InP, phosphorus on the indium site paired with phosphorus on the indium site, spin-1/2 center with charge -1 and roughly C1 symmetry; r2SCAN on HSE06 geometries (remark: this charge is never the stable one); spin population summed over all In atoms 0.21 electrons; spin population summed over all P atoms 0.79 electrons